Calculated properties

the gas-phase dissociative ionization e⁻ + CuCp(OH) → CuCp⁺ + OH + 2 e⁻ was studied in B2GP-PLYP-D3(BJ)//ωB97X-D3(BJ) (remark: not checked against measurements), where its thermochemical threshold energy at 0 K equals 9.76 eV.